Computed values

* tetragonal Co2BaGe2 in I4/mmm, #139: r2SCAN meta-GGA net moment 0.00 μB per atom